hexagonal nickel (P63/mmc) by DFT (r2SCAN) → reflectance at a wavelength of 450 nm 71 %, reflectance at a wavelength of 550 nm 69 %, reflectance at a wavelength of 633 nm 71 %, reflectance at a wavelength of 650 nm 70 %
monoclinic Ge2 Ni1 Pd1 (P21/m) by DFT (r2SCAN) → CIELAB lightness L* 79, CIE a* 0.00, yellowness (b*) 2, chroma C* 2